[HSE06] Y4TaN5 (space group I4): calculated E_gap = 0.00 eV
[r2SCAN+rVV10] BiTeSe (space group C2/m): c-axis electron effective mass = 0.049 m₀, electron effective mass along the b axis = 3.0 m₀, electron effective mass perpendicular to the bc plane = 9.4 m₀
[r2SCAN] TiNi4P2 (space group P42/mnm): average Bader charge of Ti = 1.54 e, average Bader charge of Ni = -0.02 e, average Bader charge of P = -0.73 e
[r2SCAN+rVV10] Ga2SnGeS6 (space group Fdd2): mean Bader basin volume V_Bader of Ga = 11.9 Å3, mean Bader basin volume V_Bader of Sn = 26.0 Å3, mean Bader basin volume V_Bader of Ge = 13.2 Å3, mean Bader basin volume V_Bader of S = 28.8 Å3
[r2SCAN+U] LuTiO3 (space group Cc): electron occupation of the 5d subshell per lutetium atom = 1.2, barycentre of the filled part of the Lu 5d band referenced to the valence band edge Ev = -5.66 eV, electron occupation of the 4f subshell per lutetium atom = 14, barycentre of the filled part of the Lu 4f band referenced to the valence band edge Ev = -4.40 eV, electron occupation of the 3d subshell per titanium atom = 2.1, barycentre of the filled part of the Ti 3d band referenced to the valence band edge Ev = -4.03 eV
[r2SCAN+U+rVV10 shifted to the HSE06 gap] Cd2MnI6 (space group P-31m): RI (long-wavelength limit) = 2.22, high-frequency dielectric constant ε∞ = 4.91, n at 589 nm = 2.32, static electronic birefringence = 0.042, Δn at 589 nm = 0.050, Abbe number Vd = 16
[r2SCAN shifted to the HSE06 gap] BaSr(SO4)2 (space group P-3m1): direct absorption edge (α = 1 μm⁻¹) = 7.98 eV, calculated absorption edge offset above Eg = 1.20 eV, direct absorption edge (α = 10 μm⁻¹) = 8.80 eV, 589 nm absorption coefficient due to k-conserving transitions = 0.00 per μm, limiting efficiency of a 0.5-micrometre-thick solar cell based on the direct absorption spectrum = 0.0 %
[r2SCAN] Ni4Pt (space group I4/m): L* (CIELAB colour) = 87, CIELAB a* = 0.00, CIELAB b* (+ yellow, − blue) = 0.00, CIELAB chroma = 0.00
[r2SCAN] iron palladium (space group Pmma): modulus of rigidity (G) = 50.8 GPa, Young's modulus = 139 GPa, lateral contraction ratio ν = 0.37, density = 9.77 g/cm3, bulk modulus B = 172 GPa, elastic anisotropy index Aᵁ = 1.6
[r2SCAN] Ti5In6 (space group Immm): electron occupation of the 3d subshell per titanium atom = 3.0, occupied Ti 3d band centre relative to EF = -1.35 eV, electron occupation of the 5s subshell per indium atom = 1.1, occupied In 5s band centre relative to EF = -6.20 eV, electron occupation of the 5p subshell per indium atom = 2.3, occupied In 5p band centre relative to EF = -3.10 eV
[r2SCAN] K3TcO2(CN)4 (space group P-1): E above hull = 194 meV/atom, cohesive energy = 5.16 eV per atom, density = 2.18 g/cm3
[r2SCAN+U+rVV10] C2H6MnO6S (space group Fddd): largest local spin moment inside an integration sphere = 4.28 μ_B, stabilization energy of the best altermagnetic state over the best competing magnetic state = -1.0 meV per magnetic atom
[r2SCAN] MgZr2Rh3 (space group P4/mmm): modulus of rigidity (G) = 35.8 GPa, Young's modulus = 99.2 GPa, lateral contraction ratio ν = 0.39, density = 8.43 g/cm3, bulk modulus B = 145 GPa, elastic anisotropy index Aᵁ = 6.7
[r2SCAN] Rb3Tl3SnO8 (space group R-3m): splitting of the top two valence bands = 0.03 eV
[r2SCAN+rVV10] Ca(O2)Cl2 (space group C2/m): E above hull = 25 meV/atom, cohesive energy = 3.79 eV per atom, density = 2.02 g/cm3 [measured: Ca(O2)Cl2 (phase not stated): density = 2.35 g/cm³ (298 K)]
[r2SCAN+rVV10] C8H10Cl2N6Zn (space group C2/c): density = 1.87 g/cm3
[r2SCAN+rVV10] YAuSnTe3 (space group P21/m): Vzz at the Y nucleus = -1.13 ×10²¹ V/m², quadrupole asymmetry parameter for yttrium = 0.92, Vzz at the Sn nucleus = 3.36 ×10²¹ V/m², quadrupole asymmetry parameter for tin = 0.15
[r2SCAN+rVV10] Tl2YPaSe4 (space group P2/m): abs(m_spin) on Pa (SOC) = 1.16 μ_B
[r2SCAN+U+rVV10] CsLiCoBr4 (space group P21/m): E above hull = 43 meV/atom, density = 4.01 g/cm3
[r2SCAN] AgCu(BF4)2 (space group P-3m1): E above hull = 65 meV/atom, cohesive energy = 4.61 eV per atom, density = 3.62 g/cm3
[r2SCAN] CaYPtZn (space group Amm2): modulus of rigidity (G) = 23.8 GPa, Young's modulus = 63.7 GPa, lateral contraction ratio ν = 0.34, density = 6.93 g/cm3, bulk modulus B = 64.0 GPa, elastic anisotropy index Aᵁ = 0.42
[r2SCAN] Ba7Pd(BO3)6 (space group R-3): incompressibility = 71 GPa
[r2SCAN] ZnInON (space group Pca21): Vzz at the Zn nucleus = -4.24 ×10²¹ V/m², quadrupole asymmetry parameter for zinc = 0.23, Zn quadrupolar coupling magnitude = 12.5 MHz, highest nuclear quadrupole resonance frequency of zinc = 3.72 MHz, Vzz at the In nucleus = 8.74 ×10²¹ V/m², quadrupole asymmetry parameter for indium = 0.18
[r2SCAN] Co6RhPt (space group P-6m2): mean Bader basin volume V_Bader of Co = 10.3 Å3, mean Bader basin volume V_Bader of Rh = 15.3 Å3, mean Bader basin volume V_Bader of Pt = 17.3 Å3
[r2SCAN] Ca2Cu15Ag2 (space group R-3m): 400–700 nm absorption cross section per volume of a sphere in water in the small-particle limit = 24 μm²/μm³, 700–1350 nm absorption cross section per volume of a sphere in water in the small-particle limit = 2.3 μm²/μm³
[r2SCAN] NbFe4Au (space group F-43m): Fermi-level DOS projected onto Nb 4d orbitals (per eV per Nb atom) = 1.10, Fermi-level DOS projected onto Fe 3d orbitals (per eV per Fe atom) = 0.93, Fermi-level DOS projected onto Au 5d orbitals (per eV per Au atom) = 0.16
[r2SCAN] NiAuSe4 (space group P2/m): atomic volume = 21.6 A^3/atom
[r2SCAN] Ca2AgOsO6 (space group R3): Vzz at the Ag nucleus = 7.55 ×10²¹ V/m², quadrupole asymmetry parameter for silver = 0.00
[r2SCAN] K9Eu3Si12O32F2 (space group P-1): μ_0M_s = 0.079 T
[r2SCAN+rVV10] CsNpZrTe5 (space group Pmma): atomic volume = 35.2 A^3/atom
[r2SCAN] Ca2Pd2Au (space group C2/c): free-carrier plasma frequency = 3.83 eV, Fermi velocity vF (rms) = 6.74 ×10⁵ m/s, λ × ρ0 = 23.1 ×10⁻¹⁶ Ω m², lowest free-carrier plasma energy = 3.61 eV, ωp,max = 4.07 eV, ρλ product along the best axis = 20.6 ×10⁻¹⁶ Ω m²
[r2SCAN] CrFe2Pd8 (space group C2/m): magnetic moment = 0.42 μB/atom